{"formula": "an O vacancy near the interface of SiO2 on the polar faces of 4H-SiC", "case": "3.5 Å into the amorphous SiO2 from interface 1, the Si face, (0001), of 4H-SiC against SiO2, total charge 0, reaction: Si-Si + NH3 → Si-NH2 + H-Si", "xc": "HISS", "remark": "one path at one site in one model; the bonds that change differ from those named; not checked against measurements", "reaction energy (final less initial state) [eV]": -0.59}
{"formula": "oxygen vacancy near the Al2O3/Al0.25Ga0.75N(0001) interface", "case": "1.1 Å into the amorphous Al2O3 from interface 2, the N face, (000-1), of Al0.25Ga0.75N against Al2O3, total charge +2, reaction: among the atoms of H in the O vacancy + H on a nearby anion, a step that breaks Al-O, Al-O, O-Al and O-H and forms O-H", "xc": "r2SCAN", "remark": "one path at one site in one model; not checked against measurements", "reaction energy (final less initial state) [eV]": -0.35}
{"formula": "near-interface As dangling bond with two As-Ga back bonds in Al2O3/As-terminated GaAs(001)", "case": "0.7 Å into the GaAs from interface 1, the upper As-terminated (001) face of GaAs against Al2O3, total charge 0, reaction: among the atoms of As-H + H2O, a step that breaks As-H and O-H and forms As-As, Al-O and H-H", "xc": "RPBE", "remark": "one path at one site in one model; not checked against measurements", "reaction energy (final less initial state) [eV]": -0.79}
{"formula": "unsaturated bond on three-coordinate Si (nearest neighbors Ge, O and Si) near the boundary between SiO2 and the (001) face of Si0.5Ge0.5 strained to the lattice parameter of Si", "case": "0.7 Å into the Si0.5Ge0.5 from interface 2, total charge 0, reaction: Si• + HF → Si-F + H", "xc": "r2SCAN", "remark": "one path at one site in one model; the released atom ends up bonded, not free; an end point may not be fully relaxed; the path dips below its start; the path dips below its end; not checked against measurements", "reaction energy (final less initial state) [eV]": -1.04}
{"formula": "near-interface O vacancy in SiO2/Si(001)", "case": "0.0 Å into the Si from interface 1, total charge 0, reaction: among the atoms of Si-Si + HCl, a step that breaks Si-Si and Cl-H and forms Si-H, Si-H and Si-Cl", "xc": "HSE06", "remark": "one path at one site in one model; not checked against measurements", "reaction energy (final less initial state) [eV]": 0.63}
{"formula": "As DB (AsGaIn back-bonded) near Al2O3/In0.5Ga0.5As(001) with As termination", "case": "1.3 Å into the In0.5Ga0.5As from interface 1, the upper As-terminated (001) face of In0.5Ga0.5As against Al2O3, total charge -1, reaction: As-H + H in a bond of the channel → bare As + H2", "xc": "r2SCAN", "remark": "one path at one site in one model; an end point may not be fully relaxed; may include a change elsewhere in the stack; the path dips below its start; the reactants have a lower arrangement; the products have a lower arrangement; not checked against measurements", "reaction energy (final less initial state) [eV]": 0.07}
{"formula": "an O vacancy near the interface of amorphous Al2O3 on amorphous SiO2", "case": "6.1 Å into the amorphous SiO2 from interface 1, total charge 0, reaction: among the atoms of Si-Si + HF, a step that breaks F-H and forms Si-H and Si-F", "xc": "r2SCAN", "remark": "one path at one site in one model; may include a change elsewhere in the stack; the reactants have a lower arrangement; not checked against measurements", "reaction energy (final less initial state) [eV]": -4.22}
{"formula": "dangling bond on a silicon atom with two Si and one O nearest neighbors, in the vicinity of the HfO2/Si(001) interface", "case": "0.6 Å into the Si from interface 2, the lower (001) face of Si against HfO2, total charge 0, reaction: Si-H + H2O → Si-OH + H2", "xc": "HSE06", "remark": "one path at one site in one model; not checked against measurements", "reaction energy (final less initial state) [eV]": -0.78}
{"formula": "near-interface Ga dangling bond with three N back-bonds at SiO2 on both polar faces of Al0.25Ga0.75N", "case": "0.6 Å into the Al0.25Ga0.75N from interface 1, the metal face, (0001), of Al0.25Ga0.75N against SiO2, total charge 0, reaction: Ga-H + H′2 → Ga-H′ + HH′", "xc": "r2SCAN", "remark": "one path at one site in one model; not checked against measurements", "reaction energy (final less initial state) [eV]": 0.00}
{"formula": "near-interface Ga dangling bond with three N back-bonds at SiO2 on both polar faces of GaN", "case": "0.7 Å into the GaN from interface 1, the Ga face, (0001), of GaN against SiO2, total charge 0, reaction: among the atoms of Ga-H + NH3, a step that breaks Ga-H and N-H and forms Ga-N and H-H", "xc": "HSE06", "remark": "one path at one site in one model; not checked against measurements", "reaction energy (final less initial state) [eV]": 1.27}
{"formula": "N dangling bond bonded to two Si, close to the interface of Si3N4 on polar Al0.25Ga0.75N faces", "case": "2.4 Å into the amorphous Si3N4 from interface 2, the N face, (000-1), of Al0.25Ga0.75N against Si3N4, total charge 0, reaction: N-H + H′2 → N-H′ + HH′", "xc": "HSE06", "remark": "one path at one site in one model; an end point may not be fully relaxed; the path dips below its end; not checked against measurements", "reaction energy (final less initial state) [eV]": 0.00}
{"formula": "SiO2 on Si0.75Ge0.25(110) with the in-plane lattice parameter of the Si0.75Ge0.25 fixed to that of Si", "case": "Si dangling bond (backed by three Si, a centre of the Pb family) near the interface, 0.7 Å into the Si0.75Ge0.25 from interface 2, total charge 0, reaction: Si-H + H2O → Si-OH + H2", "xc": "r2SCAN", "remark": "one path at one site in one model; the bonds that change differ from those named; the reactants have a lower arrangement; the products have a lower arrangement; not checked against measurements", "reaction energy (final less initial state) [eV]": 0.26}
{"formula": "a regular Hf-O bond near the interface of amorphous HfO2 on amorphous SiO2 (model 2)", "case": "0.9 Å into the amorphous HfO2 from interface 1, total charge 0, reaction: Hf-O + H2O → Hf-OH + H-O", "xc": "RPBE", "remark": "one path at one site in one model; the bonds that change differ from those named; not checked against measurements", "reaction energy (final less initial state) [eV]": 0.27}